O-site vacancy in the amorphous phase of In2O3 (180-atom supercell, sample 5, EF at the CBM, referenced to ½O2) was studied in HSE06 (remark: a learned potential made the glass; not checked against measurements), where its formation energy of the most favorable site in the +2 charge state equals 0.74 eV and its formation energy of the most favorable site in the 0 charge state equals 2.24 eV.
Within DD-PBE0, interstitial H in amorphous In-Zn oxide (In:Zn = 5:1) (mean over samples, Fermi level at the conduction band minimum, against ½H2) (remark: a learned potential made the glass; not checked against measurements) is found to have a formation energy of the most favorable site in the +1 charge state of -1.36 eV and a ΔEf(q = -1) at the lowest-energy site, with q = -1 limited to the hydride of 0.70 eV.
Within HISS, V_O in a-In-Ga-Zn-O (In:Ga:Zn = 5:1:6) (162-atom supercell, sample 1, EF at the CBM, referenced to ½O2) (remark: a learned potential made the glass; not checked against measurements) is found to have a formation energy of the most favorable site in the +2 charge state of 2.25 eV and a formation energy of the most favorable site in the 0 charge state of 2.88 eV.
Within DD-PBE0, O-site vacancy in the amorphous phase of InGaZnO4 (168-atom supercell, sample 4, EF at the CBM, referenced to ½O2) (remark: a learned potential made the glass; not checked against measurements) is found to have a formation energy of the most favorable site in the +2 charge state of 3.09 eV and a formation energy of the most favorable site in the 0 charge state of 2.79 eV.
Within r²SCAN, interstitial H in amorphous Ga2O3 (mean over samples, Fermi level at the conduction band minimum, against ½H2) (remark: a learned potential made the glass; not checked against measurements) is found to have a formation energy of the most favorable site in the +1 charge state of -0.41 eV and a ΔEf(q = -1) at the lowest-energy site, with q = -1 limited to the hydride of 0.33 eV.
Within HSE06 (relaxed in HSE06), a-In-Zn-O (In:Zn = 1:5) containing an H_i defect (150-atom supercell, sample 2, EF at the CBM, referenced to ½H2) (remark: a learned potential made the glass; not checked against measurements) is found to have a formation energy of the most favorable site in the +1 charge state of -1.27 eV, a ΔEf(q = -1) at the lowest-energy site, with q = -1 limited to the hydride of 1.16 eV and a minimum formation energy across sites in the -1 charge state (O–H configuration with two electrons trapped nearby) of 1.09 eV.
V_O in a-In-Ga-Zn-O (In:Ga:Zn = 2:1:1) (171-atom supercell, sample 2, EF at the CBM, referenced to ½O2) was studied in HISS (remark: a learned potential made the glass; not checked against measurements; corrected for the glass's own relaxation), where its formation energy of the most favorable site in the +2 charge state equals 3.08 eV.
Within HSE06, V_O in a-In-Ga-Zn-O (In:Ga:Zn = 3:1:2) (168-atom supercell, sample 5, EF at the CBM, referenced to ½O2) (remark: a learned potential made the glass; not checked against measurements) is found to have a formation energy of the most favorable site in the +2 charge state of 1.90 eV and a formation energy of the most favorable site in the 0 charge state of 2.40 eV.
H interstitial in 3:2:1 (In:Ga:Zn) amorphous In-Ga-Zn oxide (174-atom supercell, sample 5, EF at the CBM, referenced to ½H2) was studied in DD-PBE0 (remark: a learned potential made the glass; not checked against measurements; includes a lasting rearrangement of the glass), where its minimum formation energy across sites in the -1 charge state (O–H configuration with two electrons trapped nearby) equals -0.23 eV.
Within HSE06, V_O in a-In-Ga-Zn-O (In:Ga:Zn = 2:1:3) (162-atom supercell, sample 1, EF at the CBM, referenced to ½O2) (remark: a learned potential made the glass; not checked against measurements) is found to have a formation energy of the most favorable site in the +2 charge state of 0.97 eV and a formation energy of the most favorable site in the 0 charge state of 2.27 eV.
a-Ga-Zn-O (Ga:Zn = 5:1) containing an H_i defect (174-atom supercell, sample 3, EF at the CBM, referenced to ½H2) was studied in HSE06 (remark: a learned potential made the glass; not checked against measurements; includes a lasting rearrangement of the glass), where its minimum formation energy across sites in the -1 charge state (O–H configuration with two electrons trapped nearby) equals 0.20 eV.
an O vacancy in amorphous In-Ga-Zn oxide (In:Ga:Zn = 4:1:1) (174-atom sample no. 2, Fermi level at the conduction band minimum, against ½O2) was studied in HSE06 (relaxed in HSE06) (remark: a learned potential made the glass; not checked against measurements), where its formation energy of the most favorable site in the 0 charge state equals 2.35 eV.
Within HISS, interstitial H in amorphous In-Ga oxide (In:Ga = 3:1) (180-atom sample no. 6, Fermi level at the conduction band minimum, against ½H2) (remark: a learned potential made the glass; not checked against measurements) is found to have a formation energy of the most favorable site in the +1 charge state of -0.60 eV and a ΔEf(q = -1) at the lowest-energy site, with q = -1 limited to the hydride of 0.34 eV.
H interstitial in 5:1:3 (In:Ga:Zn) amorphous In-Ga-Zn oxide (168-atom supercell, sample 2, EF at the CBM, referenced to ½H2) was studied in HISS (remark: a learned potential made the glass; not checked against measurements; includes a lasting rearrangement of the glass), where its minimum formation energy across sites in the -1 charge state (O–H configuration with two electrons trapped nearby) equals -0.47 eV.
a-Ga-Zn-O (Ga:Zn = 1:5) containing an H_i defect (mean over samples, EF = E_CBM, vs. ½H2) was studied in HISS (remark: a learned potential made the glass; not checked against measurements), where its formation energy of the most favorable site in the +1 charge state equals -0.60 eV and its ΔEf(q = -1) at the lowest-energy site, with q = -1 limited to the hydride equals -0.13 eV.
interstitial H in amorphous In-Zn oxide (In:Zn = 1:3) (153-atom sample no. 2, Fermi level at the conduction band minimum, against ½H2) was studied in HSE06 (relaxed in HSE06) (remark: a learned potential made the glass; not checked against measurements), where its formation energy of the most favorable site in the +1 charge state equals -1.41 eV and its ΔEf(q = -1) at the lowest-energy site, with q = -1 limited to the hydride equals 1.01 eV.
oxygen vacancy in amorphous In–Zn–O (In:Zn = 1:2) (156-atom supercell, sample 1, EF at the CBM, referenced to ½O2) was studied in HSE06 (relaxed in HSE06) (remark: a learned potential made the glass; not checked against measurements), where its formation energy of the most favorable site in the +2 charge state equals 1.70 eV and its formation energy of the most favorable site in the 0 charge state equals 2.63 eV.
Within r²SCAN, interstitial H in amorphous In-Zn oxide (In:Zn = 1:1) (162-atom sample no. 5, Fermi level at the conduction band minimum, against ½H2) (remark: a learned potential made the glass; not checked against measurements) is found to have a formation energy of the most favorable site in the +1 charge state of -1.61 eV and a ΔEf(q = -1) at the lowest-energy site, with q = -1 limited to the hydride of 0.82 eV.
V_O in a-In-Ga-Zn-O (In:Ga:Zn = 2:3:1) (174-atom supercell, sample 4, EF at the CBM, referenced to ½O2) was studied in r²SCAN (remark: a learned potential made the glass; not checked against measurements), where its formation energy of the most favorable site in the 0 charge state equals 2.81 eV.
Within HSE06, interstitial H in amorphous In-Ga-Zn oxide (In:Ga:Zn = 1:3:2) (mean over samples, Fermi level at the conduction band minimum, against ½H2) (remark: a learned potential made the glass; not checked against measurements) is found to have a formation energy of the most favorable site in the +1 charge state of -0.72 eV and a ΔEf(q = -1) at the lowest-energy site, with q = -1 limited to the hydride of 0.48 eV.
Within HISS, an O vacancy in amorphous In-Ga oxide (In:Ga = 1:5) (180-atom sample no. 4, Fermi level at the conduction band minimum, against ½O2) (remark: a learned potential made the glass; not checked against measurements) is found to have a formation energy of the most favorable site in the 0 charge state of 2.94 eV.
Within HSE06, interstitial H in amorphous Ga-Zn oxide (Ga:Zn = 1:2) (156-atom sample no. 2, Fermi level at the conduction band minimum, against ½H2) (remark: a learned potential made the glass; not checked against measurements; includes a lasting rearrangement of the glass) is found to have a minimum formation energy across sites in the -1 charge state (O–H configuration with two electrons trapped nearby) of 0.24 eV.
Within HSE06, a-Ga-Zn-O (Ga:Zn = 2:1) containing an H_i defect (168-atom supercell, sample 4, EF at the CBM, referenced to ½H2) (remark: a learned potential made the glass; not checked against measurements; includes a lasting rearrangement of the glass) is found to have a minimum formation energy across sites in the -1 charge state (O–H configuration with two electrons trapped nearby) of 0.03 eV.
H interstitial in 1:4:1 (In:Ga:Zn) amorphous In-Ga-Zn oxide (174-atom supercell, sample 1, EF at the CBM, referenced to ½H2) was studied in HSE06 (relaxed in HSE06) (remark: a learned potential made the glass; not checked against measurements), where its formation energy of the most favorable site in the +1 charge state equals -0.60 eV and its ΔEf(q = -1) at the lowest-energy site, with q = -1 limited to the hydride equals -0.08 eV.